Calculated properties

TlVF2, (11-20) surface slab, about 10 Å thick, orientation given in the ordered crystal's axes, with indium in place of the outermost thallium; DFT (r2SCAN); magnetic moment: 0.8 μB per atom
rhombohedral Al3NiCo3 (space group R3m), (11-20)-oriented surface, 4.0 Å thick film; DFT-PBEsol; magnetic moment: 0.6 μB per atom
rhombohedral AuMn2N (space group R-3m), (11-20)-oriented surface, 8.6 Å thick film; DFT (LDA); magnetic moment: 1.1 μB per atom
CoFeSrSi2, (100) surface slab, thickness ≈ 12 Å, Ca substituted for the outermost Sr; DFT-PBEsol; magnetic moment: 0.1 μB per atom
rhombohedral Fe2O3 (ferric oxide) (space group R-3c), (10-11)-oriented surface, 5.8 Å thick film; DFT-PBEsol; magnetic moment: 0.8 μB per atom
trigonal Mn9Si2Ge (space group P-3m1); vdW-DF-C09; magnetic moment: 1.5 μB per atom
monoclinic Ni2Pt4Fe3 (space group C2/m); hybrid DFT (HSE06); magnetic moment: 1.5 μB per atom
orthorhombic IrTiHf2O8 (space group Cmm2), (100)-oriented surface, 10.0 Å thick film; HISS; magnetic moment: 0.1 μB per atom
rhombohedral TbNaS2 (space group R-3m), (11-20)-oriented surface, 4.0 Å thick film; HISS; magnetic moment: 1.5 μB per atom
orthorhombic Co5FeZr6 (space group Cmmm), (010)-oriented surface, 20.0 Å thick film; r²SCAN+rVV10; magnetic moment: 0.3 μB per atom
cubic Cs2UBr6 (cesium hexabromouranate(IV)) (space group Fm-3m); AM05+U+SOC; magnetic moment: 0.2 μB per atom
tetragonal FeKAs (space group P4/nmm), (100)-oriented surface, 9.6 Å thick film; DFT-PBEsol; magnetic moment: 0.5 μB per atom
Mn2Ge (space group Fmmm); DFT-PBEsol; magnetic moment: 1.3 μB per atom
triclinic Co3FeMo (space group P1); r²SCAN+rVV10; magnetic moment: 1.5 μB per atom
Fe2CuCo2Pt4 (space group C2/m); GAM; magnetic moment: 1.3 μB per atom
hexagonal Ga3FeMg2 (space group P6_3/mmc); DFT (LDA); magnetic moment: 0.1 μB per atom
tetragonal Pd4Cr (space group I4/m), (110)-oriented surface, 8.6 Å thick film; DFT (r2SCAN) (remark: not the ground state); magnetic moment: 0.7 μB per atom
tetragonal NiPd5 (space group P4/mmm), (110)-oriented surface, 3.8 Å thick film; DFT (r2SCAN); magnetic moment: 0.5 μB per atom
hexagonal AlAgCo2 (space group P-6m2), (11-20)-oriented surface, 5.3 Å thick film; HISS; magnetic moment: 0.9 μB per atom
tetragonal Al5Ni2Co2Rh (space group P4/mmm), (110)-oriented surface, 8.1 Å thick film; hybrid DFT (HSE06); magnetic moment: 0.2 μB per atom
cubic MnTlCs2Cl6 (space group Fm-3m); r²SCAN+rVV10; magnetic moment: 0.4 μB per atom
monoclinic K2OsBr6 (potassium hexabromoosmate) (space group C2/m), (001)-oriented surface, 5.9 Å thick film; HSE12; magnetic moment: 0.2 μB per atom
U2Ir2Sn (space group P4/mbm), (100) surface, 7.6 Å film; rVV10; magnetic moment: 0.7 μB per atom
BaVS3 (barium vanadium sulfide), (110) surface slab, thickness ≈ 11 Å, O substituted for the outermost S; SOGGA; magnetic moment: 0.1 μB per atom
orthorhombic FeMnB3 (space group Cmcm), (001)-oriented surface, 10.3 Å thick film; DFT (r2SCAN); magnetic moment: 0.8 μB per atom
monoclinic NpLi2Na2O5 (space group Cm), (010)-oriented surface, 4.5 Å thick film; DFT (r2SCAN); magnetic moment: 0.1 μB per atom
hexagonal CuErGe (space group P6_3mc); rMS-RPBEl; magnetic moment: 0.9 μB per atom
orthorhombic Ni2Pt (space group Cmcm), (001)-oriented surface, 9.2 Å thick film; r²SCAN+rVV10; magnetic moment: 0.7 μB per atom
tetragonal AlCr5 (space group P4/mmm), (101)-oriented surface, 10.9 Å thick film; DFT (r2SCAN) (remark: doubtful); magnetic moment: 0.6 μB per atom
BaWFeP2 (space group I-4m2), (100) surface, 3.8 Å film; DFT (LDA); magnetic moment: 0.4 μB per atom
IrNi6Cu (space group Fmmm); BEEF-vdW; magnetic moment: 0.5 μB per atom
Ni2PdCo2, (10-11) surface slab, about 9 Å thick, orientation given in the ordered crystal's axes, with ruthenium in place of the outermost palladium; DFT-PBEsol; magnetic moment: 1.1 μB per atom